DFT results

r2SCAN+U+rVV10, harmonic gives vanadium dioxyfluoride in Pm, no. 6 a lowest optical phonon frequency at Γ from r2SCAN+U (negative if imaginary) of 111 cm-1, a r2SCAN+U maximum zone-center phonon frequency without the nonanalytic correction of 1110 cm-1, a minimum phonon frequency over cell-doubling q-points calculated with r2SCAN+U (negative values indicate imaginary modes) of 58 cm-1, a largest imaginary phonon frequency (r2SCAN+U, reported as negative, 0 if none) of 0 cm-1, a maximum phonon frequency ω_max calculated with r²SCAN+U of 1136 cm-1 and a centroid of the r2SCAN+U phonon DOS of 397 cm-1. harmonic phonons (r2SCAN+U+rVV10, with PBE+U+D3's Born charges) predicts that cobalt tetrafluoride in I-43m, no. 217 has a lowest optical phonon frequency at Γ from r2SCAN+U (negative if imaginary) of 148 cm-1, a r2SCAN+U maximum zone-center phonon frequency without the nonanalytic correction of 699 cm-1, a minimum phonon frequency over cell-doubling q-points calculated with r2SCAN+U (negative values indicate imaginary modes) of -20 cm-1, a largest imaginary phonon frequency (r2SCAN+U, reported as negative, 0 if none) of -20 cm-1 and a maximum phonon frequency ω_max calculated with r²SCAN+U of 735 cm-1. harmonic phonons (r2SCAN+U, with PBE+U's Born charges) gives Ba2VWO6 in Fm-3m, no. 225 (element: V) a lowest optical phonon frequency at Γ from r2SCAN+U (negative if imaginary) of 122 cm-1, a r2SCAN+U maximum zone-center phonon frequency without the nonanalytic correction of 731 cm-1, a minimum phonon frequency over cell-doubling q-points calculated with r2SCAN+U (negative values indicate imaginary modes) of 83 cm-1, a largest imaginary phonon frequency (r2SCAN+U, reported as negative, 0 if none) of 0 cm-1, a maximum phonon frequency ω_max calculated with r²SCAN+U of 733 cm-1 and a centroid of the r2SCAN+U phonon DOS of 320 cm-1. r2SCAN+U, harmonic predicts that BeV2O6 in I4/mmm has a lowest optical phonon frequency at Γ from r2SCAN+U (negative if imaginary) of -15 cm-1, a r2SCAN+U maximum zone-center phonon frequency without the nonanalytic correction of 1084 cm-1, a minimum phonon frequency over cell-doubling q-points calculated with r2SCAN+U (negative values indicate imaginary modes) of -26 cm-1, a largest imaginary phonon frequency (r2SCAN+U, reported as negative, 0 if none) of -26 cm-1 and a maximum phonon frequency ω_max calculated with r²SCAN+U of 1092 cm-1.